Simulation summary

| crystal | symmetry | system | method | remark | result |
|---|---|---|---|---|---|
| Ca4Ag2ZnGa | R-3m, #166 | - | r2SCAN | - | unit-cell edge length a 5.184 Å; c-axis length 25.50 Å |
| GaAlSb2 | C222 | neutral Sb vacancy (site 1 of 2), 24-atom cell | HLE17 | - | total spin magnetic moment of the cell 0.922 Bohr magnetons; largest single-site spin moment (m_max) 0.116 Bohr magnetons |
| La2STe2 | Cmc21, #36 | - | HSE06 | - | calculated band-gap energy 1.9 eV |
| Sr3Ti2RhO9 | P-3m1, #164 | bismuth-on-titanium substitution, 1 out of 6 | r2SCAN | - | energy of substitution 8.6 eV |
| Zr4ZnN3 | P63/mmc, #194 | magnesium-on-zinc substitution, 1 out of 6 | r2SCAN | - | electronic density of states near the Fermi level (within about 0.4 eV) 0.387 states/eV per atom |
| Ti4NO(110) surface | I41md, #109 | 12.3 Å thick film | HSE06 | - | electronic density of states near the Fermi level (within about 0.2 eV) 0.622 states/eV per atom |
| Mg2B | P-3m1, #164 | - | PET-OMat-S (machine-learned potential) | - | C44 21.70 GPa; Voigt-Reuss-Hill Poisson ratio ν_VRH 0.220; longitudinal wave speed c_L in a polycrystal 7.514 km s⁻¹; isotropic aggregate V_S 4.501 km s⁻¹; Debye temperature from elastic constants 589.8 K |
| Co5Ni3Si4 | Pm | neutral Si vacancy (site 4 of 4), 24-atom cell | r2SCAN | - | electronic density of states near the Fermi level (within about 0.4 eV) 0.592 states/eV per atom; spin polarisation of the electronic states near the Fermi level -38.99 %; total spin magnetic moment of the cell 11.02 Bohr magnetons; largest single-site spin moment (m_max) 1.419 Bohr magnetons |
| Mg2YSnN | P4/mmm, #123 | neutral magnesium antisite on the yttrium site, supercell size: 30 atoms | HSEsol | - | electronic density of states near the Fermi level (within about 0.4 eV) 0.104 states/eV per atom |
| Rb4AsI | C2/m, #12 | - | r2SCAN | - | volume 52 Å^3/atom |
| ordered TaWS3.5Se0.5 | Cm, #8 | atomically thin sheet, 2 layers thick | LDA | doubtful: the gap is so narrow that the bands may be crossed or inverted | calculated band-gap energy 0.0 eV |
| Nb10Sn7 | P-31m | neutral Nb interstitial, 34-atom cell, Sn-rich | PBEsol | - | formation enthalpy 0.5 eV |
| Nb2C | P-3m1, #164 | aluminum-on-niobium substitution, 1 out of 18 | r2SCAN | - | energy of substitution 1.3 eV |
| YAgS2(100) surface | P2/m, #10 | 13.0 Å thick film | LDA | - | EA 3.4 eV |
| SrAu4ZnIn(100) surface | I-4m2, #119 | 3.5 Å thick film | HSE06 | doubtful | electronic density of states near the Fermi level (within about 0.2 eV) 0.293 states/eV per atom |
| Ta5Ru(010) surface | Cmmm, #65 | 20.5 Å thick film | PBEsol | - | electronic density of states near the Fermi level (within about 0.2 eV) 0.862 states/eV per atom |
| TaNbMoRh | F-43m, #216 | gold-on-rhodium substitution, 1 out of 8 | LDA | - | electronic density of states near the Fermi level (within about 0.4 eV) 0.915 states/eV per atom |
| V5Si | Cmmm, #65 | - | optB88-vdW | - | electronic density of states near the Fermi level (within about 0.2 eV) 0.983 states/eV per atom |
| Y6Rh5Pd | Cmmm, #65 | - | r2SCAN | - | unit-cell edge length a 4.837 Å; b 14.51 Å; c-axis length 6.896 Å |
| CaMg5Se6(010) surface | C2/m, #12 | 5.9 Å thick film | HSE06 | - | mean NN distance 2.703 Å; geometric slab thickness excluding atomic radii 4.098 Å; shortest interatomic contact 2.634 Å |
| ordered Sc0.25In0.25Al0.5N | C2/m, #12 | - | r2SCAN | - | unit-cell edge length a 10.20 Å; b 3.061 Å; c-axis length 5.257 Å; mass density 5.537 g/cc; mean NN distance 2.109 Å; angle β between the conventional lattice vectors a and c 99.81 degrees |
| WRuNi2 | I-4m2 | - | HSE06 | doubtful: it includes the strain energy of another functional's geometry | ΔE_f 0.0 eV atom⁻¹ |
| SnPb5SeTe3S2 | Pm, #6 | - | PET-OMat-S (machine-learned potential) | - | volume 33 Å^3/atom |
| Fe4Co5Ni7 | P2/m, #10 | neutral iron monovacancy (site 4 of 4), supercell size: 32 atoms | HSE06 | - | electronic density of states near the Fermi level (within about 0.4 eV) 0.278 states/eV per atom; spin polarisation of the electronic states near the Fermi level -28.92 %; total spin magnetic moment of the cell 51.69 Bohr magnetons; largest single-site spin moment (m_max) 3.344 Bohr magnetons |